Simulation summary

- Zr2PdAl3 [R-3m]: r²SCAN density of states within about 0.2 eV of the Fermi level 0.869 states/eV per atom
- Al2PSb [R3m]: optB86b-vdW calculated smallest direct gap 0.395 eV